Ge3Si2C (P3m1), (11-20) surface, 3.7 Å film / r²SCAN / IP: 4.91 eV
ZrS₂I₂, tellurium-on-sulfur substitution (site 2 of 2) in a sheet, 1 of 12 replaced / PBEsol / IP: 5.79 eV
Ga₄AlP₅(112̄0) slab (R3m), film thickness 3.8 Å / PBEsol / IP: 5.66 eV
In2F3 (C2/m), (010) surface, 6.5 Å film / AM05 / IP: 5.07 eV
InGa₃Se₃S, neutral selenium monovacancy (next to 1 Ga and 2 In) in a sheet, periodic cell with 32 atoms / r²SCAN (remark: doubtful) / IP: 5.72 eV
Na₃Sr₂CaSb₂Bi(0 1 0) slab (Amm2), film thickness 20.9 Å / r²SCAN / IP: 2.76 eV
Al₂C(101̄0) slab (P6₃/mmc), film thickness 13.5 Å / HSE06 / IP: 3.50 eV
TaMoSe₄, 2D form / r2SCAN+SOC / IP: 5.48 eV